Task: estimate the hybrid DFT (HSE06) result for monoclinic InNaRbCl3 in P21/m, monoclinic.
Answer: calculated band gap 4.06 eV

Q: What does hybrid DFT (HSE06) give for rhombohedral CdHgCl2 in R-3m, rhombohedral?
A: The calculated band gap is 1.78 eV.

Task: estimate the DFT (r2SCAN) result for tetragonal InAgMg2Ba in I4mm, tetragonal.
Answer: calculated band gap 0.00 eV

Q: What does hybrid DFT (HSE06) give for cubic Pa2RaN4 in Fd-3m, cubic?
A: The calculated band gap is 3.39 eV.

Task: estimate the hybrid DFT (HSE06) result for Ca2MoN3 in P-1.
Answer: calculated band gap 1.86 eV

Q: What does GW (G₀W₀@r2SCAN) give for rhombohedral Ca3SiO5 in R3m, rhombohedral?
A: The calculated band gap is 6.21 eV.

Q: What does hybrid DFT (HSE06) give for monoclinic Se in Cc, monoclinic?
A: The calculated band gap is 1.35 eV.
In the lab, Se (grey selenium) shows a band gap of 1.8 eV (300 K).

Task: estimate the r2SCAN+rVV10 result for K4GaCl5 in I4/m.
Answer: calculated band gap 3.84 eV

Q: What does hybrid DFT (HSE06) give for trigonal RhCoTeO6 in P-31c, trigonal?
A: The calculated band gap is 0.40 eV.

Q: What does r2SCAN+U give for monoclinic V2MnNiO7 in C2, monoclinic?
A: The calculated band gap is 1.58 eV.

Task: estimate the hybrid DFT (HSE06) result for monoclinic ReTlOBr4 in C2/m, monoclinic.
Answer: calculated band gap 0.00 eV

Q: What does hybrid DFT (HSE06) give for tetragonal YLaS2F2 in P4mm, tetragonal?
A: The calculated band gap is 2.26 eV.

Task: estimate the r2SCAN+rVV10 result for monoclinic Ag2CaGeBr6 in C2/c, monoclinic.
Answer: calculated band gap 3.17 eV

Task: estimate the DFT (r2SCAN) result for tetragonal In6MgLa in P4/mmm, tetragonal.
Answer: calculated band gap 0.00 eV

Q: What does r2SCAN+rVV10 give for hexagonal AgRb5As2 in P63/mmc, hexagonal?
A: The calculated band gap is 0.40 eV.

Task: estimate the hybrid DFT (HSE06) result for monoclinic Y6TeSe5 in C2/m, monoclinic.
Answer: calculated band gap 0.00 eV

Task: estimate the hybrid DFT (HSE06) result for Rb2BaNp2S7 in I4/mmm.
Answer: calculated band gap 1.16 eV

Task: estimate the DFT (r2SCAN) result for orthorhombic Pt6RuNi5 in Immm, orthorhombic.
Answer: calculated band gap 0.00 eV

Task: estimate the DFT (r2SCAN) result for monoclinic Zn4CoMn in C2/m, monoclinic.
Answer: calculated band gap 0.00 eV

Task: estimate the r2SCAN+U result for LaMn4Am3O12 in Pm.
Answer: calculated band gap 0.00 eV

Task: estimate the DFT (r2SCAN) result for tetragonal SnRhMg in P4/nmm, tetragonal.
Answer: calculated band gap 0.00 eV

Q: What does hybrid DFT (HSE06) give for monoclinic MnSrF5 in C2/c, monoclinic?
A: The calculated band gap is 4.00 eV.

Q: What does hybrid DFT (HSE06) give for PdAuV2S4 in P-3m1?
A: The calculated band gap is 0.00 eV.

Task: estimate the hybrid DFT (HSE06) result for monoclinic Ta2CuBa3O9 in C2/m, monoclinic.
Answer: calculated band gap 3.63 eV

Task: estimate the GW (G₀W₀@r2SCAN) result for CdI2-type VI2 in P-3m1, trigonal.
Answer: calculated band gap 3.24 eV

Task: estimate the hybrid DFT (HSE06) result for monoclinic AuNaCl6 in C2/m, monoclinic.
Answer: calculated band gap 3.05 eV

Q: What does DFT (r2SCAN) give for tetragonal Sn12CaSr3 in P4/mmm, tetragonal?
A: The calculated band gap is 0.00 eV.

Q: What does hybrid DFT (HSE06) give for rhombohedral Zn4NaP3 in R-3m, rhombohedral?
A: The calculated band gap is 1.17 eV.

Task: estimate the r2SCAN+rVV10 result for rhombohedral Tl2CsSbCl6 in R3, rhombohedral.
Answer: calculated band gap 3.26 eV

Task: estimate the r2SCAN+rVV10 result for C18H10Cl6N4 in C2/c.
Answer: calculated band gap 1.57 eV

Q: What does hybrid DFT (HSE06) give for rhombohedral UPbCa2S6 in R3, rhombohedral?
A: The calculated band gap is 1.55 eV.

Task: estimate the hybrid DFT (HSE06) result for Ni(H3PO4)2(H2PO4)2 in P-1.
Answer: calculated band gap 6.10 eV